DFT results

formula  space group  case  functional  remark  isotropic ²⁹Si hyperfine coupling a [MHz]  axial ²⁹Si hyperfine coupling b (A∥ = a + 2b) [MHz]
4H-SiC  -  boron substitutional on carbon adjacent to a vanadium substitutional on silicon, 4H polytype, charge -1, spin 1/2, on the quasi-cubic site of C and the quasi-cubic site of Si, about Cs symmetry, nucleus: Si with 4 C at 1.86 to 1.89 Å, 3.11 Å from the atom with the most spin, mean of 2 alike  PBEsol on HSE06 geometries  a mean over unlike nuclei or directions; sensitive to the k-mesh; the isotropic part lacks core polarization  -47.5  -1.56
diamond cubic Si  Fd-3m  interstitial rhenium atom ($\mathrm{Re_{i}}$), charge 0, spin 1/2, about D2 symmetry, nucleus: Si with 4 Si at 2.35 to 2.39 Å and 1 Re at 2.72 Å, 2.72 Å from the atom with the most spin, mean of 2 alike, the lower in axial coupling's size of 2 such  r2SCAN on HSE06 geometries  rough, as it's sensitive to the k-mesh; the isotropic part lacks core polarization  10.4  -0.50
beta-Si$_{3}$N$_{4}$  -  technetium substitutional on silicon ($\mathrm{Tc_{Si}}$), charge -2, spin 1/2, about C1 symmetry, nucleus: Si with 4 N at 1.65 to 1.78 Å, 2.6 Å from the atom with the most spin  r2SCAN on HSE06 geometries  the isotropic part lacks core polarization  -5.85  -1.15